{"formula": "Au", "sg": "Fm-3m", "case": "Ru on Au's site at the coherent twin boundary on (111)", "xc": "r2SCAN", "remark": "not checked against measurements", "segregation energy (on the site nearest the fault plane, negative if bound) [eV]": 0.111, "segregation energy (on the lowest site near the fault, negative if bound) [eV]": 0.032}
{"formula": "TiN (titanium nitride)", "sg": "Fm-3m", "case": "Al dopant at an Ti lattice site, cation-plane coherent TB on (111),", "xc": "RPBE on r2SCAN geometries", "remark": "not checked against measurements", "segregation energy (on the site nearest the fault plane, negative if bound) [eV]": 1.048, "segregation energy (on the lowest site near the fault, negative if bound) [eV]": -0.107}
{"formula": "Cu (copper)", "sg": "Fm-3m", "case": "substitutional Ag on the Cu site at the maximum of the generalized stacking fault energy (GSFE) curve for 1/2[1-10] slip on the (110) plane", "xc": "PBEsol on r2SCAN geometries", "remark": "not checked against measurements", "segregation energy (on the site nearest the fault plane, negative if bound) [eV]": -0.033}
{"formula": "MoSi2 (molybdenum disilicide)", "sg": "I4/mmm", "case": "Ga substituting for Si at the (110) stacking fault, R = 1/4[1-11]", "xc": "r2SCAN", "remark": "not checked against measurements", "segregation energy (on the site nearest the fault plane, negative if bound) [eV]": -0.099}
{"formula": "Rh (rhodium)", "sg": "Fm-3m", "case": "substitutional Mg on the Rh site at the (111) intrinsic stacking fault", "xc": "r2SCAN", "remark": "not checked against measurements", "segregation energy (on the site nearest the fault plane, negative if bound) [eV]": -0.202}
{"formula": "Al (aluminum)", "sg": "Fm-3m", "case": "Bi substituting for Al at the (111) coherent twin boundary", "xc": "r2SCAN (VASP)", "remark": "not checked against measurements", "segregation energy (on the site nearest the fault plane, negative if bound) [eV]": -0.139}
{"formula": "Sb in place of one Ti atom 2.2 Å below the Ti(0001) surface", "xc": "BEEF-vdW on rescaled rev-vdW-DF2 geometries", "remark": "the same calculation in rev-vdW-DF2 missed its lab check on pure metals; magnetic, but relaxed without spin; reference state: magnetic, but relaxed without spin", "segregation energy (from the like site 4.5 Å deep, negative if this site is favored) [eV]": 0.41}
{"formula": "TaSi2(10-12) slab with one As atom substituted at the Ta site 3.3 Å below its Si-terminated surface", "xc": "r2SCAN+rVV10 on rescaled rev-vdW-DF2 geometries", "remark": "the same calculation in rev-vdW-DF2 missed its lab check on pure metals; metastable, as a structure with a displaced host atom lies lower; reference state: metastable, as a structure with a displaced host atom lies lower", "segregation energy (from the like site 4.2 Å deep, negative if this site is favored) [eV]": -0.33}